With r²SCAN, we obtain for B on N's site next to interstitial H in h-BN (space group P63/mmc) (at the measured lattice, charge +1, atom: B with 1 H at 1.27 Å and 3 B at 1.59 to 1.84 Å, part of the defect) a ground-state partial charge on boron from Bader analysis of -0.39 e.